Ti4AlN2S (#187); HSE12s (remark: without LO-TO splitting); highest-frequency Γ mode without LO–TO splitting 600 cm-1
MgPbCdZnTe4 (#10); MACE-MPA-0 (machine-learned potential) (remark: without LO-TO splitting); highest-frequency Γ mode without LO–TO splitting 232 cm-1